First-principles data

Calculations on Pb5MgS2Se4 [P-1] with DFT-HSE06 yield a calculated largest energy gap near the Fermi level of 1.030 eV and a calculated energy of the lowest unoccupied state relative to the highest occupied state of 1.030 eV.
Calculations on Va_Se (q = 0) (site 4 of 4) in Pb5Mg2Se7 [P-1] (cell size N_atoms = 28) with HISS+SOC (remark: doubtful) yield a calculated largest energy gap near the Fermi level of 0.266 eV.
Calculations on the (100) surface of Ba2InO3Br [P4/nmm] (6.4 Å film) with DFT-HSE06 yield a calculated band gap of 2.49 eV.
With r²SCAN+D4, we obtain for a Zn2CdSSe2(100) slab [I-4m2] (film thickness 10.0 Å) an ionization potential of 5.85 eV.
With DFT-r2SCAN, we obtain for AlZn2Ti5 [I4/mmm] an atomic volume of 15.9 Å³/atom.
Calculations on a Pt2ScSi2(100) slab [P4/nmm] (film thickness 9.7 Å) with DFT-PBEsol yield a DOS near E_F (about ±0.2 eV) of 0.593 states/eV per atom.
Calculations on Va_Al (q = 0) (3-fold site) in Al3ErC3 [P6_3/mmc] (cell size N_atoms = 42) with DFT-r2SCAN yield a DOS near E_F (about ±0.4 eV) of 0.140 states/eV per atom, a spin polarization P close to the Fermi level of 17.89 %, a total magnetic moment per cell of 15.58 Bohr magnetons and a highest spin magnetic moment among all atomic sites of 2.957 Bohr magnetons.
Calculations on Se_S (q = 0) in ordered PbS0.5Se0.5 [P4/nmm] (vs. pure elements, 32 atoms/cell) with DFT-PBEsol yield a defect formation energy of 0.03 eV.